## Al2SbP [P-4m2], Pm order with 67% unlike pairs
HSE06@PBE results
calculated energy gap: 1.23 eV

## AlGaO₃ [R3̄c]
PBEsol results
effective mass of electrons: 0.31 m_e